DFT results

r2SCAN+rVV10 predicts that RuCpEt(CO)2 adsorbed on amorphous SiO2 with 4.1 Si-CH3 per nm² (coverage 0.69 per nm², intact) (remark: one small patch, and a learned potential made the glass) has a surface distortion energy of 0.05 eV, a deformation energy of the adsorbate of 0.03 eV, an interaction energy between the deformed adsorbate and the deformed surface of -0.69 eV and a non-local dispersion part of the adsorption energy of -0.52 eV.